In the lab, unstrained AlNi3 (Pm-3m) shows a saturation moment per atom of 0.0563 μB (magnetization measurement).
Q: What does DFT (LDA) give for gamma′-AlNi$_3$ (using the MnNi$_3$ cell parameters)?
A: The magnetic moment is 0.0 μB per atom.

Task: estimate the DFT (PBE) result for MnNi$_9$Ga$_2$ (#123).
Answer: magnetic moment 0.4 μB per atom

Q: What does PBE+U give for Mn$_2$Nb$_2$VO$_8$ (#15)?
A: The magnetic moment is 0.0 μB per atom.

Q: What does optB88-vdW give for RhPd2Ni (Pmm2)?
A: The magnetic moment is 0.4 μB per atom.

Q: What does DFT (PBE) give for L10 IrMn?
A: The magnetic moment is 0.0 μB per atom.

Task: estimate the hybrid DFT (HSE06) result for NaMnH$_3$ (#221) (biaxially strained by -1.5% in the (111) plane) (remark: not the ground state).
Answer: magnetic moment 0.0 μB per atom

Task: estimate the DFT (PBEsol) result for Co$_2$NiAl$_4$ (#8).
Answer: magnetic moment 0.1 μB per atom

Measurements on Mn3SnC (Pm-3m) find a saturation moment per atom of 0.42 μB (perovskite, ferromagnetic, per Mn atom).
Q: What does DFT (PBE) give for Mn$_3$SnC (#221)?
A: The magnetic moment is 0.6 μB per atom.

Q: What does DFT (LDA) give for Ni2Fe2N (P4/mmm)?
A: The magnetic moment is 1.1 μB per atom.

Q: What does RPBE give for Mo$_2$Co$_3$Pt$_3$ (#47)?
A: The magnetic moment is 0.3 μB per atom.

Task: estimate the DFT (PBEsol) result for FeNiGe$_2$ (#26) (biaxially strained by -2.25% in the (001) plane).
Answer: magnetic moment 0.3 μB per atom

Q: What does DFT (PBE) give for TiV2NbO8 (Cmmm) (-1.5% uniaxial strain along [100])?
A: The magnetic moment is 0.2 μB per atom.

Q: What does mBJ give for BiFe$_2$AlO$_6$ (#146) ([1$\bar{1}$00], [0001] shear strain component = +3.6%)?
A: The magnetic moment is 0.0 μB per atom.

Q: What does DFT (PBE) give for Sr2RuNbO6 (I4/m) (-1.5% biaxial strain in the (001) plane)?
A: The magnetic moment is 0.1 μB per atom.

Q: What does PW91 give for rutile vanadium dioxide (uniaxially strained by +1% along [001])?
A: The magnetic moment is 0.3 μB per atom.

Q: What does DFT (PBE) give for CoMnFeS4 (Imma) (remark: not the ground state)?
A: The magnetic moment is 0.6 μB per atom.

Task: estimate the PBE+U result for Cs$_2$V$_5$O$_{13}$ (#107).
Answer: magnetic moment 0.1 μB per atom

Task: estimate the DFT (PBE) result for Y$_3$Ni$_2$Al$_7$ (#166).
Answer: magnetic moment 0.0 μB per atom

Task: estimate the DFT (PBE) result for CoPdF$_4$ (#65) (ε$_{biax}$ = +1.5% in the (001) plane, all other strains zero).
Answer: magnetic moment 0.2 μB per atom

Q: What does DFT (PBE) give for HgMnTe$_2$ (#115) (biaxially strained by -0.75% in the (001) plane)?
A: The magnetic moment is 0.0 μB per atom.

Task: estimate the DFT (PBEsol) result for RbFeCl4 (P4/mmm).
Answer: magnetic moment 0.0 μB per atom

Task: estimate the WC result for MoCuCo$_2$ (#123) (using the TaCuCo$_2$ cell parameters).
Answer: magnetic moment 0.0 μB per atom

Q: What does DFT (r2SCAN) give for LiV$_2$O$_4$ (#11)?
A: The magnetic moment is 0.4 μB per atom.

Task: estimate the RPBE result for NiZrF$_6$ (#225).
Answer: magnetic moment 0.2 μB per atom

Task: estimate the PW91 result for Hf$_2$Ru$_2$VN$_5$ (#139).
Answer: magnetic moment 0.1 μB per atom

Task: estimate the DFT (PBE) result for RuNbO4 (Cmmm) (+0.75% shear strain between [001] and [010]).
Answer: magnetic moment 0.2 μB per atom

Task: estimate the DFT (r2SCAN) result for MoCo$_2$Al (#123) (using the TiCo$_2$Al cell parameters).
Answer: magnetic moment 0.8 μB per atom

Q: What does DFT (PBE) give for FeGa$_2$Se$_4$ (#121)?
A: The magnetic moment is 0.0 μB per atom.

Task: estimate the DFT (LDA) result for MnFe$_2$ (#65) (ε$_{biax}$ = +1.5% in the (001) plane, all other strains zero).
Answer: magnetic moment 1.7 μB per atom

Q: What does DFT (PBE) give for MnFe$_2$Co (#187) (remark: doubtful)?
A: The magnetic moment is 0.6 μB per atom.

Task: estimate the PBE+U result for BaSr$_2$Cr$_3$O$_9$ (#1).
Answer: magnetic moment 0.4 μB per atom

Q: What does DFT (r2SCAN) give for Fe2IrPd (P4/mmm) (-0.8% biaxial strain in the (001) plane)?
A: The magnetic moment is 0.0 μB per atom.